DFT results

Compound; Space group; Case; Method; Result
post-perovskite sodium zinc fluoride; -; neutral F monovacancy (V_F) (site 1 of 2), 30-atom supercell; DFT-r2SCAN; "mean outward NN displacement Δr around the defect -0.129 angstrom; largest displacement of a host atom 0.138 angstrom"
Mo3VTe2Se6; Pm; -; r²SCAN+D3(BJ); ΔE_f -0.62 eV/atom